## B20 CoSi (space group P213), (001) surface, 4.4 Å film
RPBE results
remark: doubtful: it includes the strain energy of another functional's geometry
γ_surf: 1.68 J m⁻²

## inverse Heusler Mn2CoSi (space group F-43m), (110) surface, 4.0 Å film
SevenNet-l3i5 (machine-learned potential) results
γ_surf: 2.21 J m⁻²

## zinc-blende InSb (space group F-43m), (110) surface, 11.7 Å film
WC results
remark: doubtful: it includes the strain energy of another functional's geometry
γ_surf: 0.44 J m⁻²

## Fe3Ni2 (space group R-3m), (0001) surface, 4.1 Å film
GGA-PBEsol results
remark: doubtful: it includes the strain energy of another functional's geometry
γ_surf: 2.50 J m⁻²

## B27 TiSi(100), 12.9 Å thick
PET-OMat-S (machine-learned potential) results
γ_surf: 2.27 J m⁻²

## Sn2SSe (space group Pmn21), (100) surface, 4.1 Å film
GGA-PBEsol results
γ_surf: 0.30 J m⁻²

## rhombohedral mercury zinc selenide (HgZnSe2) (space group R3m), (11-20) face, 6.2 Å thick
GGA-PBEsol results
γ_surf: 0.28 J m⁻²

## VIrO4 (space group Cmmm), (100) surface, 6.3 Å film
PET-OMAD-S (machine-learned potential) results
γ_surf: 1.03 J m⁻²

## AlSb (space group F-43m), (110) surface, 4.4 Å film
GGA-PBE results
remark: doubtful: it includes the strain energy of another functional's geometry
γ_surf: 0.48 J m⁻²

## monoclinic indium gallium sulfide (InGaS3) (space group Cc), (010) face, 13.3 Å thick
rSCAN results
remark: doubtful: it includes the strain energy of another functional's geometry
γ_surf: 0.53 J m⁻²

## delafossite CuInO2(10-10) (space group R-3m), 4.8 Å thick
SevenNet-l3i5 (machine-learned potential) results
γ_surf: 1.18 J m⁻²

## PbCdSeTe (space group R3m), (11-20) surface, 8.5 Å film
PET-OMat-S (machine-learned potential) results
γ_surf: 0.12 J m⁻²

## rhombohedral NbSiC2(11-20) (space group R3m), 8.0 Å thick
AM05 results
remark: doubtful: it includes the strain energy of another functional's geometry
γ_surf: 1.94 J m⁻²

## trigonal CaGaGeH(11-20) (space group P3m1), 6.2 Å thick
SevenNet-l3i5 (machine-learned potential) results
γ_surf: 0.67 J m⁻²

## orthorhombic iron bismuth iodide (FeBiI) (space group Pmn21), (100) face, 5.6 Å thick
PET-OMat-S (machine-learned potential) results
γ_surf: 0.43 J m⁻²

## Ni2GeSi (space group Pmc21), (010) surface, 5.6 Å film
GGA-PBE results
remark: doubtful: it includes the strain energy of another functional's geometry
γ_surf: 2.02 J m⁻²